Simulation summary

Within DFT-r2SCAN, Zr$_{2}$NbCo$_{4}$Ge$_{2}$Si$_{2}$ (space group Immm) is found to have a total magnetic moment per atom of 0.3 μB per atom.
Within DFT-r2SCAN, Cr$_{3}$Nb$_{9}$S$_{16}$ (space group C2/m) is found to have a ΔH$_{f}$ of -1.2 eV atom⁻¹.
Within r2SCAN+rVV10, Pb$_{8}$Tb$_{18}$RuI$_{18}$ (space group P$\bar{3}$m1) is found to have a volume per atom of 35 Å³ per atom.
Within DFT-r2SCAN, MgCoAlO$_{4}$ (space group P4$_{1}$22) is found to have a calculated density of 4.39 g/cm^3, an energy relative to competing phases of -2 meV atom⁻¹ and an atomization energy per atom of 5.60 eV atom⁻¹.
a Ti$_{8}$P$_{9}$(10$\bar{1}$3) slab (space group P6$_{3}$/mmc) was studied in DFT-r2SCAN (remark: perhaps lowered by a distortion), where its surface energy per unit area equals 1.4 J/m².
Within DFT-r2SCAN, the (001) surface of BaNb2O3 (space group I4/mmm) is found to have a vacuum work function of 1.9 eV.
Within DFT-r2SCAN, CuNi$_{40}$IrTe$_{32}$ (space group Pm) is found to have a B$_{0}$ of 57 GPa.
Si3O5S (space group C2/m) was studied in r2SCAN+rVV10, where its shear modulus equals 11 GPa and its Young's modulus E equals 29 GPa.
Within DFT-r2SCAN, Ir$_{3}$Ge$_{2}$ (space group P$\bar{3}$m1) (remark: with spin-orbit coupling) is found to have an energy relative to competing phases of 109 meV atom⁻¹.
Within HSE06+D3, CsGeBr3 (space group Cmc21) is found to have a ΔH$_{f}$ of -1.2 eV atom⁻¹.
Hg3SeS2 (space group Cc) was studied in DFT-HSE06, where its calculated electronic band gap equals 0.2 eV.
Within r2SCAN+rVV10, AgCuReCl$_{6}$ (space group R3) is found to have a total magnetic moment per atom of 0.0 μB per atom.
Ba$_{4}$SiN$_{4}$ (space group P$\bar{4}$3n) was studied in DFT-HSE06, where its calculated E$_{g}$ (direct) equals 2.23 eV and its calculated band gap with SOC equals 2.22 eV.
Within DFT (LDA), Mn$_{2}$WSi (space group Fm$\bar{3}$m) (compare: mixture) is found to have a DFT-LDA atomic volume of 11.53 Å³ per atom and an energy of formation ΔE$_{f}$ (DFT-LDA) of -0.322 eV atom⁻¹.
Within DFT-HSE06, tricalcium dinitride (space group C2/m) is found to have a calculated E$_{g}$ (direct) of 2.49 eV. When Ca3N2 (α, anti-bixbyite, Ia-3) is measured, the band gap is 1.55 eV.
Within DFT-r2SCAN, WTa2CsTeSe3S2 (space group P1, no. 1) is found to have a shear modulus of 19 GPa and a Young's modulus E of 47 GPa.
Within DFT-HSE06, Al$_{2}$H$_{6}$B$_{3}$C$_{3}$P$_{5}$O$_{20}$ (space group P2$_{1}$) is found to have a ΔH$_{f}$ of -2.0 eV atom⁻¹.
Within DFT-PBEsol, HfZr$_{2}$N$_{3}$ (space group I4/mmm) is found to have a B$_{0}$ of 274 GPa.
Within DFT-HSE06, Tl$_{4}$HfS$_{4}$ (space group P$\bar{1}$) is found to have a calculated electronic band gap of 2.1 eV.
a SrPd$_{2}$As$_{2}$(100) slab (space group P4/nmm) was studied in DFT-r2SCAN, where its vacuum work function equals 4.0 eV.
Pa$_{4}$ZrN$_{5}$ (space group I4/m) was studied in DFT-PBEsol, where its calculated electronic band gap equals 0.0 eV.
Within DFT-r2SCAN, ScRhGe (space group P-62m) is found to have a volume per atom of 16 Å³ per atom.
Within DFT-PBEsol, a CuBe$_{3}$AlO$_{5}$(10$\bar{1}$4) slab (space group R3m) is found to have a surface energy per unit area of 1.6 J/m².
a MoNiB(013) slab (space group Pnma) (no spin) was studied in DFT-r2SCAN, where its vacuum work function equals 4.7 eV.
Within DFT-r2SCAN, a PbGd$_{2}$ZrO$_{7}$(010) slab (space group Imma) is found to have a surface energy per unit area of 1.3 J/m².
Within DFT-HSE06, Cd2SF2 (space group P-3m1) is found to have a calculated electronic band gap of 2.2 eV.
RbKO (space group Pnma) was studied in DFT-r2SCAN, where its ΔH$_{f}$ equals -1.1 eV atom⁻¹.
Within DFT-r2SCAN, a Ni$_{2}$PtSi$_{6}$(33$\bar{1}$) slab (space group C2/c) (no spin) is found to have a vacuum work function of 4.7 eV.
Ti$_{2}$TaGe$_{2}$C$_{2}$ (space group R$\bar{3}$m) was studied in DFT-r2SCAN, where its calculated density equals 7.91 g/cm^3, its energy relative to competing phases equals 76 meV atom⁻¹, its atomization energy per atom equals 6.41 eV atom⁻¹ and its DOS at the Fermi level equals 0.31 per eV per atom.
Within DFT-r2SCAN, Sc$_{2}$Ge$_{3}$Te (space group Cmcm) is found to have a volume per atom of 20 Å³ per atom.
Within r2SCAN+rVV10, ScZr$_{5}$Ru$_{8}$Bi$_{2}$ (space group P4/mmm) is found to have a calculated density of 10.49 g/cm^3, an energy relative to competing phases of 71 meV atom⁻¹, an atomization energy per atom of 6.28 eV atom⁻¹ and a DOS at the Fermi level of 0.36 per eV per atom.
BaCuSi (space group P6$_{3}$/mmc) was studied in r2SCAN+rVV10, where its ΔH$_{f}$ equals -0.3 eV atom⁻¹.